Relaxed structures from a DFT study of Sn at the Σ13 (31-40)[0001] symmetric tilt grain boundary in hcp Ru

They can include metastable forms and reference structures, such as a clean host or a free molecule. Learned potentials proposed many of the starting structures, and made any amorphous part.

A periodic cell (143 Ru and 1 Sn atoms), relaxed in r2SCAN with the first 24 atoms held:
144
Lattice="8.5247 0 0 4.2623 9.7498 0 0 0 23.9904" pbc="T T T"
Ru 3.197 2.252 0.565
Ru 7.459 2.252 0.565
Ru 5.328 8.077 0.669
Ru 9.591 8.077 0.669
Ru 7.459 9.561 0.87
Ru 11.722 9.561 0.87
Ru 5.328 5.434 0.982
Ru 9.591 5.434 0.982
Ru 3.197 6.902 1.822
Ru 7.459 6.902 1.822
Ru 5.328 2.799 1.96
Ru 9.591 2.799 1.96
Ru 5.328 7.674 22.031
Ru 9.591 7.674 22.031
Ru 3.197 2.027 22.169
Ru 7.459 2.027 22.169
Ru 1.066 0.559 23.008
Ru 5.328 0.559 23.008
Ru 3.197 4.686 23.12
Ru 7.459 4.686 23.12
Ru 5.328 3.202 23.321
Ru 9.591 3.202 23.321
Ru 3.197 7.127 23.426
Ru 7.459 7.127 23.426
Ru 3.198 4.314 2.214
Ru 7.459 4.314 2.213
Ru 1.066 0.193 2.476
Ru 5.328 0.195 2.473
Ru 3.197 1.636 3.04
Ru 7.46 1.636 3.04
Ru 5.328 7.287 3.232
Ru 9.591 7.287 3.226
Ru 7.46 8.795 3.567
Ru 11.722 8.796 3.567
Ru 5.329 4.683 3.741
Ru 9.591 4.683 3.735
Ru 3.196 6.152 4.315
Ru 7.461 6.152 4.315
Ru 1.066 2.053 4.529
Ru 5.328 2.053 4.524
Ru 3.196 3.554 4.856
Ru 7.462 3.553 4.856
Ru 5.329 9.196 5.067
Ru 9.592 9.186 5.069
Ru 3.198 0.922 5.62
Ru 7.459 0.923 5.619
Ru 5.329 6.557 5.81
Ru 9.591 6.562 5.819
Ru 7.454 8.069 6.164
Ru 11.729 8.069 6.164
Ru 5.329 3.948 6.369
Ru 9.591 3.966 6.378
Ru 3.204 5.424 6.902
Ru 7.453 5.424 6.902
Ru 1.066 1.301 7.134
Ru 5.329 1.311 7.134
Ru 3.198 2.813 7.458
Ru 7.46 2.813 7.459
Ru 9.592 8.491 7.615
Ru 5.33 8.481 7.663
Ru 3.194 0.186 8.259
Ru 7.464 0.185 8.261
Ru 5.329 5.795 8.392
Ru 9.592 5.753 8.365
Ru 3.26 7.297 8.732
Ru 7.398 7.297 8.732
Ru 5.329 3.221 8.957
Ru 9.591 3.218 8.954
Ru 3.207 4.683 9.491
Ru 7.451 4.684 9.491
Ru 1.068 0.593 9.78
Ru 5.33 0.66 9.773
Ru 3.186 2.083 10.043
Ru 7.473 2.083 10.042
Sn 9.591 7.835 10.149
Ru 5.329 7.713 10.171
Ru 5.33 5.061 11.145
Ru 9.591 5.068 11.09
Ru 7.343 9.247 11.113
Ru 11.838 9.25 11.102
Ru 3.266 6.526 11.328
Ru 7.392 6.526 11.327
Ru 9.593 2.657 11.444
Ru 5.331 2.639 11.451
Ru 5.33 7.531 12.564
Ru 9.592 7.459 12.611
Ru 3.196 1.703 12.683
Ru 7.464 1.703 12.683
Ru 1.066 0.249 12.894
Ru 5.33 0.185 12.886
Ru 3.207 4.323 13.006
Ru 7.448 4.323 13.006
Ru 5.328 2.85 13.836
Ru 9.591 2.862 13.837
Ru 3.208 6.954 13.96
Ru 7.45 6.953 13.959
Ru 5.329 5.447 14.221
Ru 9.591 5.44 14.235
Ru 7.457 9.558 14.47
Ru 11.725 9.558 14.472
Ru 5.329 8.112 15.046
Ru 9.591 8.102 15.046
Ru 3.197 2.461 15.247
Ru 7.459 2.461 15.247
Ru 5.329 0.948 15.575
Ru 1.066 0.956 15.581
Ru 3.197 5.068 15.749
Ru 7.459 5.068 15.75
Ru 5.329 3.598 16.325
Ru 9.591 3.596 16.332
Ru 7.459 7.7 16.536
Ru 11.724 7.7 16.536
Ru 5.328 6.198 16.863
Ru 9.59 6.197 16.869
Ru 3.198 0.558 17.078
Ru 7.457 0.558 17.079
Ru 5.329 8.828 17.625
Ru 9.591 8.826 17.626
Ru 3.198 3.192 17.823
Ru 7.459 3.192 17.824
Ru 1.066 1.685 18.181
Ru 5.328 1.684 18.178
Ru 3.198 5.803 18.375
Ru 7.459 5.802 18.375
Ru 5.329 4.319 18.922
Ru 9.591 4.319 18.921
Ru 7.46 8.431 19.134
Ru 11.722 8.431 19.135
Ru 5.328 6.93 19.464
Ru 9.591 6.929 19.465
Ru 3.197 1.279 19.673
Ru 7.459 1.28 19.673
Ru 5.329 9.561 20.251
Ru 9.591 9.562 20.253
Ru 3.197 3.922 20.42
Ru 7.46 3.922 20.42
Ru 1.066 2.415 20.758
Ru 5.328 2.415 20.758
Ru 3.197 6.514 20.954
Ru 7.459 6.514 20.953
Ru 5.328 5.07 21.514
Ru 9.591 5.07 21.515
Ru 7.46 9.189 21.779
Ru 11.722 9.189 21.779

A slab (144 Ru and 1 Sn atoms, net moment 3.5 μB), relaxed in r2SCAN with the first 24 atoms held:
145
Lattice="8.5247 0 0 4.2623 9.7498 0 0 0 35.93" pbc="T T F"
Ru 5.33 7.684 16.009
Ru 9.592 7.684 16.009
Ru 3.198 2.045 16.14
Ru 7.461 2.045 16.14
Ru 1.067 0.569 16.972
Ru 5.33 0.569 16.972
Ru 3.198 4.705 17.089
Ru 7.461 4.705 17.089
Ru 5.33 3.214 17.297
Ru 9.592 3.214 17.297
Ru 3.198 7.139 17.406
Ru 7.461 7.139 17.406
Ru 3.198 2.265 18.526
Ru 7.461 2.265 18.526
Ru 5.33 8.091 18.634
Ru 9.592 8.091 18.634
Ru 7.461 9.581 18.842
Ru 11.723 9.581 18.842
Ru 5.33 5.447 18.957
Ru 9.592 5.447 18.957
Ru 3.198 6.922 19.791
Ru 7.461 6.922 19.791
Ru 5.33 2.812 19.922
Ru 9.592 2.812 19.922
Ru 5.328 7.523 6.5
Ru 9.591 7.522 6.499
Ru 3.197 1.688 6.7
Ru 7.46 1.688 6.7
Ru 1.067 0.05 7.06
Ru 5.329 0.05 7.06
Ru 3.198 4.258 7.247
Ru 7.46 4.258 7.247
Ru 5.329 2.834 7.649
Ru 9.591 2.834 7.649
Ru 3.196 6.952 7.862
Ru 7.459 6.953 7.862
Ru 5.33 5.445 8.273
Ru 9.592 5.445 8.273
Ru 7.46 9.542 8.494
Ru 11.722 9.542 8.494
Ru 5.329 8.072 8.981
Ru 9.591 8.072 8.981
Ru 3.198 2.462 9.142
Ru 7.46 2.462 9.142
Ru 1.067 0.968 9.569
Ru 5.329 0.968 9.569
Ru 3.198 5.079 9.764
Ru 7.461 5.079 9.764
Ru 5.329 3.585 10.224
Ru 9.591 3.585 10.224
Ru 7.46 7.688 10.482
Ru 11.723 7.689 10.482
Ru 5.33 6.185 10.864
Ru 9.592 6.185 10.864
Ru 3.198 0.563 11.078
Ru 7.46 0.563 11.078
Ru 5.329 8.827 11.578
Ru 9.591 8.827 11.578
Ru 3.198 3.193 11.772
Ru 7.46 3.193 11.772
Ru 1.067 1.683 12.152
Ru 5.329 1.683 12.152
Ru 3.198 5.81 12.367
Ru 7.46 5.81 12.367
Ru 5.329 4.322 12.872
Ru 9.591 4.322 12.872
Ru 7.46 8.441 13.09
Ru 11.722 8.441 13.091
Ru 5.329 6.936 13.441
Ru 9.592 6.936 13.441
Ru 3.198 1.294 13.648
Ru 7.46 1.294 13.648
Ru 5.329 9.572 14.221
Ru 9.591 9.572 14.221
Ru 3.198 3.932 14.377
Ru 7.46 3.932 14.377
Ru 1.067 2.424 14.729
Ru 5.33 2.424 14.73
Ru 3.198 6.527 14.93
Ru 7.46 6.527 14.93
Ru 5.329 5.077 15.479
Ru 9.592 5.077 15.479
Ru 7.461 9.199 15.752
Ru 11.723 9.199 15.752
Ru 3.198 4.327 20.183
Ru 7.46 4.327 20.181
Ru 1.067 0.204 20.453
Ru 5.329 0.205 20.453
Ru 3.198 1.654 21.002
Ru 7.46 1.654 21.001
Ru 5.33 7.3 21.202
Ru 9.591 7.301 21.202
Ru 7.46 8.809 21.557
Ru 11.722 8.81 21.557
Ru 5.329 4.697 21.712
Ru 9.591 4.697 21.712
Ru 3.198 6.166 22.283
Ru 7.46 6.168 22.281
Ru 1.066 2.063 22.492
Ru 5.33 2.063 22.491
Ru 3.198 3.566 22.842
Ru 7.46 3.567 22.842
Ru 5.329 9.2 23.06
Ru 9.591 9.2 23.06
Ru 3.198 0.939 23.564
Ru 7.46 0.935 23.564
Ru 5.329 6.559 23.773
Ru 9.592 6.559 23.773
Ru 7.46 8.069 24.157
Ru 11.722 8.067 24.154
Ru 5.327 3.951 24.361
Ru 9.592 3.951 24.361
Ru 3.198 5.441 24.849
Ru 7.46 5.441 24.852
Ru 1.069 1.313 25.068
Ru 5.327 1.313 25.068
Ru 3.198 2.819 25.472
Ru 7.46 2.814 25.458
Ru 5.326 8.45 25.703
Ru 9.593 8.45 25.703
Ru 3.198 0.195 26.164
Ru 7.46 0.202 26.159
Ru 5.324 5.838 26.369
Ru 9.596 5.837 26.369
Ru 7.46 7.331 26.796
Ru 11.722 7.329 26.789
Ru 5.322 3.204 26.966
Ru 9.596 3.204 26.966
Ru 3.197 4.696 27.427
Ru 7.459 4.673 27.398
Ru 1.076 0.584 27.659
Ru 5.319 0.584 27.659
Ru 7.458 2.057 28.041
Ru 3.196 2.063 28.075
Ru 5.317 7.719 28.285
Ru 9.602 7.717 28.286
Ru 7.46 9.131 28.68
Ru 11.722 9.148 28.686
Ru 5.377 4.979 28.886
Ru 9.542 4.98 28.885
Ru 7.458 6.573 29.239
Ru 3.198 6.605 29.272
Ru 5.396 2.578 29.454
Ru 9.52 2.577 29.454
Sn 3.195 4.01 30.317

A slab (143 Ru and 1 Sn atoms, net moment 3.8 μB), relaxed in r2SCAN with the first 24 atoms held:
144
Lattice="8.5247 0 0 4.2623 9.7498 0 0 0 35.93" pbc="T T F"
Ru 5.33 7.684 16.009
Ru 9.592 7.684 16.009
Ru 3.198 2.045 16.14
Ru 7.461 2.045 16.14
Ru 1.067 0.569 16.972
Ru 5.33 0.569 16.972
Ru 3.198 4.705 17.089
Ru 7.461 4.705 17.089
Ru 5.33 3.214 17.297
Ru 9.592 3.214 17.297
Ru 3.198 7.139 17.406
Ru 7.461 7.139 17.406
Ru 3.198 2.265 18.526
Ru 7.461 2.265 18.526
Ru 5.33 8.091 18.634
Ru 9.592 8.091 18.634
Ru 7.461 9.581 18.842
Ru 11.723 9.581 18.842
Ru 5.33 5.447 18.957
Ru 9.592 5.447 18.957
Ru 3.198 6.922 19.791
Ru 7.461 6.922 19.791
Ru 5.33 2.812 19.922
Ru 9.592 2.812 19.922
Ru 5.329 7.522 6.499
Ru 9.589 7.522 6.499
Ru 3.197 1.688 6.7
Ru 7.46 1.688 6.7
Ru 1.067 0.05 7.06
Ru 5.329 0.05 7.06
Ru 3.198 4.258 7.247
Ru 7.46 4.258 7.247
Ru 5.329 2.834 7.649
Ru 9.591 2.834 7.649
Ru 3.196 6.953 7.861
Ru 7.459 6.952 7.862
Ru 5.329 5.445 8.273
Ru 9.592 5.445 8.272
Ru 7.46 9.542 8.494
Ru 11.722 9.542 8.494
Ru 5.329 8.072 8.981
Ru 9.591 8.072 8.981
Ru 3.198 2.462 9.142
Ru 7.46 2.462 9.142
Ru 1.067 0.969 9.569
Ru 5.329 0.968 9.569
Ru 3.198 5.079 9.764
Ru 7.461 5.078 9.764
Ru 5.329 3.585 10.224
Ru 9.591 3.585 10.224
Ru 7.46 7.688 10.482
Ru 11.723 7.688 10.482
Ru 5.33 6.185 10.864
Ru 9.592 6.185 10.864
Ru 3.198 0.563 11.078
Ru 7.46 0.563 11.078
Ru 5.329 8.826 11.578
Ru 9.591 8.827 11.578
Ru 3.198 3.193 11.772
Ru 7.46 3.193 11.772
Ru 1.067 1.683 12.152
Ru 5.329 1.683 12.152
Ru 3.198 5.81 12.367
Ru 7.46 5.81 12.367
Ru 5.329 4.322 12.872
Ru 9.591 4.322 12.873
Ru 7.46 8.441 13.09
Ru 11.722 8.441 13.09
Ru 5.329 6.936 13.441
Ru 9.592 6.936 13.441
Ru 3.198 1.294 13.648
Ru 7.46 1.294 13.648
Ru 5.329 9.572 14.221
Ru 9.591 9.572 14.221
Ru 3.198 3.932 14.377
Ru 7.46 3.932 14.377
Ru 1.067 2.424 14.729
Ru 5.33 2.424 14.73
Ru 3.198 6.528 14.931
Ru 7.46 6.527 14.931
Ru 5.329 5.077 15.48
Ru 9.592 5.077 15.48
Ru 7.461 9.199 15.752
Ru 11.723 9.199 15.752
Ru 3.197 4.327 20.185
Ru 7.461 4.327 20.185
Ru 1.067 0.204 20.451
Ru 5.329 0.204 20.453
Ru 3.198 1.653 21.001
Ru 7.46 1.653 21.001
Ru 5.33 7.3 21.202
Ru 9.592 7.296 21.203
Ru 7.461 8.808 21.554
Ru 11.721 8.808 21.554
Ru 5.329 4.695 21.712
Ru 9.592 4.692 21.721
Ru 3.198 6.165 22.282
Ru 7.46 6.165 22.283
Ru 1.067 2.061 22.491
Ru 5.329 2.06 22.491
Ru 3.196 3.565 22.84
Ru 7.463 3.565 22.84
Ru 5.329 9.197 23.053
Ru 9.591 9.197 23.06
Ru 3.194 0.936 23.566
Ru 7.464 0.936 23.566
Ru 5.329 6.561 23.777
Ru 9.592 6.56 23.77
Ru 7.459 8.067 24.154
Ru 11.724 8.067 24.155
Ru 5.329 3.95 24.356
Ru 9.592 3.944 24.371
Ru 3.195 5.437 24.853
Ru 7.464 5.437 24.852
Ru 1.067 1.315 25.087
Ru 5.329 1.312 25.066
Ru 3.195 2.818 25.468
Ru 7.463 2.818 25.467
Ru 5.328 8.46 25.698
Ru 9.591 8.455 25.693
Ru 3.2 0.198 26.157
Ru 7.459 0.2 26.158
Ru 5.329 5.838 26.363
Ru 9.591 5.826 26.388
Ru 7.458 7.325 26.786
Ru 11.725 7.324 26.787
Ru 5.329 3.216 26.937
Ru 9.59 3.228 26.969
Ru 3.208 4.681 27.423
Ru 7.449 4.682 27.422
Ru 5.329 0.541 27.65
Ru 1.067 0.557 27.658
Ru 3.26 2.055 28.046
Ru 7.396 2.055 28.048
Ru 5.329 7.721 28.266
Ru 9.591 7.697 28.284
Ru 7.471 9.133 28.666
Ru 11.712 9.133 28.667
Ru 5.329 4.941 28.894
Ru 9.589 5.092 28.897
Ru 3.234 6.576 29.242
Ru 7.422 6.576 29.242
Ru 5.328 2.63 29.436
Sn 9.591 2.458 29.674

A slab (143 Ru and 1 Sn atoms, net moment 0.5 μB), relaxed in r2SCAN with the first 24 atoms held:
144
Lattice="8.5247 0 0 4.2623 9.7498 0 0 0 35.93" pbc="T T F"
Ru 5.33 7.684 16.009
Ru 9.592 7.684 16.009
Ru 3.198 2.045 16.14
Ru 7.461 2.045 16.14
Ru 1.067 0.569 16.972
Ru 5.33 0.569 16.972
Ru 3.198 4.705 17.089
Ru 7.461 4.705 17.089
Ru 5.33 3.214 17.297
Ru 9.592 3.214 17.297
Ru 3.198 7.139 17.406
Ru 7.461 7.139 17.406
Ru 3.198 2.265 18.526
Ru 7.461 2.265 18.526
Ru 5.33 8.091 18.634
Ru 9.592 8.091 18.634
Ru 7.461 9.581 18.842
Ru 11.723 9.581 18.842
Ru 5.33 5.447 18.957
Ru 9.592 5.447 18.957
Ru 3.198 6.922 19.791
Ru 7.461 6.922 19.791
Ru 5.33 2.812 19.922
Ru 9.592 2.812 19.922
Ru 5.328 7.522 6.499
Ru 9.59 7.522 6.499
Ru 3.197 1.688 6.699
Ru 7.46 1.688 6.699
Ru 1.067 0.05 7.06
Ru 5.329 0.051 7.06
Ru 3.198 4.258 7.247
Ru 7.46 4.258 7.247
Ru 5.329 2.835 7.649
Ru 9.591 2.835 7.649
Ru 3.196 6.953 7.862
Ru 7.459 6.953 7.861
Ru 5.329 5.445 8.272
Ru 9.592 5.445 8.272
Ru 7.46 9.543 8.494
Ru 11.722 9.543 8.494
Ru 5.329 8.072 8.981
Ru 9.591 8.072 8.981
Ru 3.198 2.462 9.141
Ru 7.46 2.462 9.141
Ru 1.067 0.969 9.569
Ru 5.329 0.969 9.569
Ru 3.198 5.079 9.763
Ru 7.461 5.079 9.763
Ru 5.329 3.585 10.224
Ru 9.591 3.585 10.224
Ru 7.46 7.689 10.482
Ru 11.723 7.689 10.482
Ru 5.329 6.185 10.864
Ru 9.592 6.186 10.864
Ru 3.198 0.563 11.078
Ru 7.46 0.563 11.078
Ru 5.329 8.827 11.578
Ru 9.591 8.827 11.578
Ru 3.198 3.193 11.771
Ru 7.46 3.193 11.771
Ru 1.067 1.683 12.152
Ru 5.329 1.683 12.152
Ru 3.198 5.81 12.367
Ru 7.46 5.81 12.367
Ru 5.328 4.322 12.872
Ru 9.591 4.323 12.872
Ru 7.46 8.441 13.09
Ru 11.722 8.441 13.09
Ru 5.329 6.936 13.441
Ru 9.591 6.936 13.441
Ru 3.198 1.294 13.648
Ru 7.46 1.294 13.648
Ru 5.329 9.572 14.221
Ru 9.592 9.572 14.222
Ru 3.198 3.932 14.377
Ru 7.46 3.932 14.377
Ru 1.067 2.425 14.729
Ru 5.33 2.425 14.729
Ru 3.198 6.528 14.93
Ru 7.46 6.528 14.93
Ru 5.329 5.077 15.479
Ru 9.592 5.077 15.479
Ru 7.461 9.199 15.753
Ru 11.723 9.199 15.753
Ru 3.198 4.327 20.18
Ru 7.461 4.326 20.177
Ru 1.067 0.203 20.454
Ru 5.329 0.203 20.454
Ru 3.198 1.656 21.001
Ru 7.46 1.655 21.002
Ru 5.329 7.3 21.202
Ru 9.592 7.3 21.203
Ru 7.46 8.807 21.555
Ru 11.722 8.806 21.558
Ru 5.329 4.698 21.709
Ru 9.591 4.698 21.71
Ru 3.198 6.169 22.282
Ru 7.461 6.169 22.282
Ru 1.067 2.064 22.489
Ru 5.329 2.064 22.489
Ru 3.198 3.565 22.838
Ru 7.46 3.568 22.839
Ru 5.326 9.199 23.057
Ru 9.593 9.198 23.058
Ru 3.198 0.938 23.561
Ru 7.46 0.936 23.557
Ru 5.331 6.556 23.779
Ru 9.591 6.557 23.779
Ru 7.46 8.072 24.159
Ru 11.723 8.07 24.172
Ru 5.329 3.954 24.354
Ru 9.59 3.954 24.354
Ru 3.198 5.443 24.867
Ru 7.46 5.439 24.857
Ru 1.064 1.309 25.062
Ru 5.332 1.309 25.062
Ru 7.461 2.817 25.444
Ru 3.198 2.817 25.457
Ru 5.326 8.452 25.716
Ru 9.594 8.452 25.715
Ru 3.198 0.202 26.164
Ru 7.46 0.201 26.176
Ru 5.332 5.849 26.368
Ru 9.587 5.849 26.369
Ru 7.46 7.346 26.785
Ru 11.722 7.325 26.755
Ru 5.323 3.196 26.952
Ru 9.597 3.197 26.952
Ru 3.198 4.66 27.394
Ru 7.459 4.66 27.42
Ru 1.073 0.584 27.648
Ru 5.323 0.584 27.649
Ru 3.198 2.064 28.071
Ru 7.46 2.066 28.065
Ru 5.343 7.704 28.279
Ru 9.577 7.704 28.279
Ru 7.46 9.155 28.678
Ru 11.722 9.201 28.689
Ru 5.389 4.904 28.882
Ru 9.531 4.905 28.882
Ru 7.46 6.591 29.226
Ru 5.339 2.617 29.43
Ru 9.582 2.617 29.43
Sn 3.198 6.495 29.546

A slab (143 Ru and 1 Sn atoms, net moment 3.4 μB), relaxed in r2SCAN with the first 24 atoms held:
144
Lattice="8.5247 0 0 4.2623 9.7498 0 0 0 35.93" pbc="T T F"
Ru 5.33 7.684 16.009
Ru 9.592 7.684 16.009
Ru 3.198 2.045 16.14
Ru 7.461 2.045 16.14
Ru 1.067 0.569 16.972
Ru 5.33 0.569 16.972
Ru 3.198 4.705 17.089
Ru 7.461 4.705 17.089
Ru 5.33 3.214 17.297
Ru 9.592 3.214 17.297
Ru 3.198 7.139 17.406
Ru 7.461 7.139 17.406
Ru 3.198 2.265 18.526
Ru 7.461 2.265 18.526
Ru 5.33 8.091 18.634
Ru 9.592 8.091 18.634
Ru 7.461 9.581 18.842
Ru 11.723 9.581 18.842
Ru 5.33 5.447 18.957
Ru 9.592 5.447 18.957
Ru 3.198 6.922 19.791
Ru 7.461 6.922 19.791
Ru 5.33 2.812 19.922
Ru 9.592 2.812 19.922
Ru 5.328 7.522 6.499
Ru 9.591 7.522 6.499
Ru 3.197 1.688 6.7
Ru 7.46 1.688 6.7
Ru 1.067 0.05 7.06
Ru 5.329 0.05 7.06
Ru 3.198 4.258 7.247
Ru 7.46 4.258 7.247
Ru 5.329 2.834 7.649
Ru 9.591 2.834 7.649
Ru 3.196 6.953 7.862
Ru 7.459 6.953 7.862
Ru 5.33 5.445 8.273
Ru 9.592 5.445 8.273
Ru 7.46 9.542 8.494
Ru 11.722 9.542 8.494
Ru 5.329 8.072 8.981
Ru 9.591 8.072 8.981
Ru 3.198 2.462 9.142
Ru 7.46 2.462 9.141
Ru 1.067 0.969 9.569
Ru 5.329 0.969 9.569
Ru 3.198 5.079 9.764
Ru 7.461 5.079 9.764
Ru 5.329 3.585 10.224
Ru 9.591 3.585 10.224
Ru 7.46 7.688 10.482
Ru 11.723 7.688 10.482
Ru 5.329 6.185 10.864
Ru 9.592 6.185 10.864
Ru 3.198 0.563 11.078
Ru 7.46 0.563 11.078
Ru 5.329 8.827 11.578
Ru 9.591 8.827 11.577
Ru 3.198 3.193 11.772
Ru 7.46 3.193 11.772
Ru 1.067 1.683 12.152
Ru 5.329 1.683 12.152
Ru 3.198 5.81 12.367
Ru 7.46 5.81 12.367
Ru 5.329 4.322 12.873
Ru 9.591 4.322 12.873
Ru 7.46 8.441 13.09
Ru 11.722 8.441 13.09
Ru 5.329 6.936 13.441
Ru 9.592 6.936 13.441
Ru 3.198 1.294 13.648
Ru 7.46 1.294 13.648
Ru 5.329 9.572 14.222
Ru 9.592 9.572 14.222
Ru 3.198 3.932 14.377
Ru 7.46 3.932 14.376
Ru 1.067 2.424 14.73
Ru 5.33 2.424 14.73
Ru 3.198 6.528 14.931
Ru 7.46 6.528 14.93
Ru 5.33 5.077 15.479
Ru 9.591 5.077 15.479
Ru 7.461 9.199 15.752
Ru 11.723 9.199 15.752
Ru 3.198 4.327 20.179
Ru 7.461 4.326 20.181
Ru 1.068 0.205 20.454
Ru 5.328 0.205 20.455
Ru 3.198 1.654 21
Ru 7.46 1.654 21.004
Ru 5.328 7.301 21.201
Ru 9.593 7.302 21.202
Ru 11.723 8.811 21.548
Ru 7.46 8.808 21.552
Ru 5.329 4.699 21.709
Ru 9.591 4.699 21.709
Ru 3.198 6.165 22.28
Ru 7.46 6.17 22.282
Ru 1.065 2.06 22.491
Ru 5.33 2.06 22.491
Ru 3.198 3.568 22.841
Ru 7.46 3.568 22.84
Ru 5.329 9.198 23.058
Ru 9.59 9.198 23.058
Ru 3.198 0.938 23.567
Ru 7.46 0.936 23.577
Ru 5.333 6.561 23.776
Ru 9.588 6.561 23.775
Ru 7.46 8.067 24.163
Ru 11.723 8.07 24.165
Ru 5.327 3.956 24.355
Ru 9.593 3.956 24.355
Ru 7.461 5.442 24.853
Ru 3.197 5.453 24.865
Ru 1.067 1.313 25.068
Ru 5.329 1.312 25.068
Ru 3.198 2.815 25.439
Ru 7.46 2.814 25.453
Ru 5.33 8.461 25.705
Ru 9.589 8.461 25.706
Ru 7.46 0.198 26.127
Ru 3.197 0.207 26.161
Ru 5.332 5.849 26.358
Ru 9.588 5.85 26.358
Ru 7.46 7.342 26.792
Ru 11.723 7.331 26.751
Ru 5.329 3.198 26.947
Ru 9.59 3.198 26.946
Ru 3.198 4.667 27.429
Ru 7.46 4.658 27.442
Ru 1.095 0.561 27.662
Ru 5.3 0.561 27.663
Ru 3.197 2.084 28.069
Ru 7.46 2.12 28.081
Ru 5.334 7.699 28.276
Ru 9.586 7.7 28.275
Ru 7.459 9.115 28.692
Ru 5.32 4.918 28.874
Ru 9.6 4.918 28.874
Sn 11.722 9.299 29.099
Ru 3.197 6.518 29.23
Ru 7.46 6.534 29.231
Ru 5.3 2.66 29.432
Ru 9.617 2.66 29.432
